Computed values

| Formula | System | Functional | Remark | Isotropic Pt-195 hyperfine coupling constant of the atom with the largest spin density, charge state -1 [MHz] |
|---|---|---|---|---|
| Pt on Si's site near the interface of pseudomorphic Si0.75Ge0.25 on Si(001) | 1.9 Å into the Si from interface 1, at a site bonded to 4 Si | DFT-HSE06 | one site in one model; this method missed its lab check | -251.5 |